According to HSE06 hybrid DFT, NiIr7 in I4/mmm, tetragonal has an E_f of 0.1 eV/atom.